Simulation summary

| Crystal | Symmetry | Theory | Remark | Result |
|---|---|---|---|---|
| Sr3FeN3 | P63/m | r2SCAN meta-GGA | - | states at the Fermi level per eV per atom of its element (Sr 4d) 0.021; states at the Fermi level per eV per atom of its element (Fe 3d) 0.055; states at the Fermi level per eV per atom of its element (N 2p) 0.023 |
| NaTlRuCl6 | C2 | r2SCAN+rVV10 | - | energy of formation -1.18 eV/atom |
| HgCu2Rb2Cl6 | C2/m, No. 12 | r2SCAN+SOC | - | valence spin splitting 0.00 meV; valence spin splitting coefficient α 0.00 eV Å; conduction spin splitting 0.00 meV; conduction spin splitting coefficient α 0.00 eV Å |
| C12H8F2N2 | P21/c, No. 14 | r2SCAN+rVV10 | - | mean Bader basin volume (C) 10.2 Å³; mean Bader basin volume (H) 6.2 Å³; mean Bader basin volume (N) 13.7 Å³; mean Bader basin volume (F) 17.0 Å³ |
| CsPaSb2 | R-3m | r2SCAN+rVV10 | - | volume 39.3 Å³/atom |
| Ca3Mg4Rh4 | Immm | r2SCAN meta-GGA | - | interband ε2 (0.5 eV) 54; interband ε2 (0.75 eV) 47; interband ε2 (1 eV) 35; interband ε2 (1.25 eV) 32; interband ε2 (1.5 eV) 21; interband ε2 (2 eV) 16 |
| CsCdS3C3N3 | P21/c, No. 14 | r2SCAN shifted to the HSE06 gap | - | onset of direct absorption at 1 per μm 4.36 eV; computed onset above band gap 0.15 eV; onset of direct absorption at 10 per μm 4.62 eV; direct absorption at 589 nm 0.00 per μm; efficiency of an ideal solar cell 0.5 μm thick by direct absorption 0.0 % |
| CaYPt2 | Amm2 | r2SCAN meta-GGA | - | states at the Fermi level per eV per atom of its element (Ca 3d) 0.23; states at the Fermi level per eV per atom of its element (Y 4d) 0.57; states at the Fermi level per eV per atom of its element (Pt 5d) 0.11 |
| AlBa3As3 | Pnma, No. 62 | r2SCAN+rVV10 | - | field gradient Vzz (Al) -1.58 ×10²¹ V/m²; field gradient's asymmetry (Al) 0.31; quadrupole coupling size (Al) 5.60 MHz; highest NQR line (Al) 1.65 MHz |
| USrRb2Se4 | P2/m, No. 10 | r2SCAN+rVV10 | - | electrons per atom (filled shells, Rb 4p) 6.0; band centre from the valence band top (filled shells, Rb 4p) -11.35 eV; electrons per atom (filled shells, U 6d) 2.3; electrons per atom (filled shells, U 5f) 2.9; band centre from the valence band top (filled shells, U 5f) -0.88 eV; electrons per atom (filled shells, Se 4p) 4.9 |
| SrAsH | P21/m, No. 11 | r2SCAN meta-GGA | - | quadrupole coupling size (As) 210 MHz; highest NQR line (As) 105 MHz; field gradient Vzz (H) 1.28 ×10²¹ V/m²; field gradient's asymmetry (H) 0.02; quadrupole coupling size (H) 0.088 MHz; highest NQR line (H) 0.067 MHz |
| KB5O9H2 | P21/c, No. 14 | r2SCAN meta-GGA | - | energy of formation -2.33 eV/atom |
| FeEr3Ge3 | Cmcm, No. 63 | r2SCAN meta-GGA | - | states at the Fermi level per eV per atom of its element (Er 5d) 0.75; states at the Fermi level per eV per atom of its element (Fe 3d) 0.63; states at the Fermi level per eV per atom of its element (Ge 4s) 0.016; states at the Fermi level per eV per atom of its element (Ge 4p) 0.16 |
| RbEuI3 | Cmcm | r2SCAN+rVV10 | - | electron density of states mass 0.48 m_e; effective density of conduction states at 300 K 8.3e+18 per cm³; distance to the next conduction band of its spin 0.06 eV; distance to the conduction bottom of the other spin 0.47 eV; hole mass 37 m_e; hole density of states mass 23 m_e |
| Al9Pt3Y | R32, No. 155 | r2SCAN meta-GGA | metallic, and in good metals electrons carry most of the heat | bulk over shear modulus 1.55; longitudinal sound speed 5.95 km/s; transverse sound speed 3.50 km/s; mean sound speed 3.88 km/s; Debye temperature 445 K; minimum lattice thermal conductivity 1.1 W/(m K) |
| GaPdBa | P213, No. 198 | r2SCAN meta-GGA | - | bulk modulus 49 GPa |
| Y2RuGa | P4/mmm | r2SCAN meta-GGA | - | unscreened plasma energy of free electrons 4.57 eV; lowest plasmon 12.07 eV; sunlight absorbed by an opaque piece 45 %; daylight through a 10 nm film 28 %; width of hyperbolic range 0.00 eV; mean interband ε2 from 800 to 2500 nm 31 |
| C7H6FNS | P-1, No. 2 | HSE06 hybrid DFT | - | computed band gap 2.89 eV |
| Zn4PtTi5 | P4/mmm, No. 123 | r2SCAN meta-GGA | - | volume 15.4 Å³/atom |
| AuCs2F | Pnma, No. 62 | r2SCAN+rVV10 | - | energy above hull 61 meV/atom; cohesive energy 3.12 eV/atom; density 5.85 g/cm³; formation energy with spin-orbit coupling -1.526 eV/atom |
| Au(H5O2)(NO3)4·H2O | C2/c, No. 15 | r2SCAN+rVV10 | - | volume 9.9 Å³/atom |
| PdCa2As2 | C2/m, No. 12 | r2SCAN meta-GGA | - | mean Bader basin volume (Ca) 14.2 Å³; mean Bader basin volume (Pd) 24.6 Å³; mean Bader basin volume (As) 29.4 Å³ |
| AlZnSr2 | P21/m, No. 11 | r2SCAN meta-GGA | - | field gradient Vzz (Zn) -7.33 ×10²¹ V/m²; field gradient's asymmetry (Zn) 0.13; quadrupole coupling size (Zn) 21.6 MHz; highest NQR line (Zn) 6.46 MHz; field gradient Vzz (Al) 1.99 ×10²¹ V/m²; field gradient's asymmetry (Al) 0.74 |
| GaBiO3 | Cm, No. 8 | r2SCAN meta-GGA | - | volume 13.0 Å³/atom |
| Ga2PtPdTi2 | P-6m2, No. 187 | r2SCAN meta-GGA | - | volume 15.2 Å³/atom |
| Pu2SeF4 | R-3m, No. 166 | r2SCAN+U | - | electrons per atom (filled shells, F 2p) 5.5; band centre from the valence band top (filled shells, F 2p) -5.72 eV |
| C3H8ON2 | P21212, No. 18 | r2SCAN+rVV10 shifted to the HSE06 gap | - | onset of direct absorption at 1 per μm 6.76 eV; computed onset above band gap 0.54 eV; onset of direct absorption at 10 per μm 6.83 eV; direct absorption at 589 nm 0.00 per μm; efficiency of an ideal solar cell 0.5 μm thick by direct absorption 0.0 % |
| silica (SiO2) | C222, No. 21 | r2SCAN meta-GGA | - | nearest neighbours (Si–O) 1.60 Å |
| Mg16CrAl12 | R3m | r2SCAN meta-GGA | - | mean Bader basin volume (Mg) 8.0 Å³; mean Bader basin volume (Cr) 21.8 Å³; mean Bader basin volume (Al) 34.5 Å³ |
| HgCeCs2Cl6 | Pmmn, No. 59 | r2SCAN+rVV10 | - | mean Bader charge (Cs) 0.90 e; mean Bader charge (Ce) 2.17 e; mean Bader charge (Hg) 0.10 e; mean Bader charge (Cl) -0.68 e |
| FeCu2I4 | I-42m, No. 121 | r2SCAN+U+rVV10 | - | energy above hull 30 meV/atom; density 5.32 g/cm³; formation energy with spin-orbit coupling -0.249 eV/atom |
| SrRaS2 | R-3m, No. 166 | r2SCAN+rVV10 | - | mean electron mass 0.44 m_e |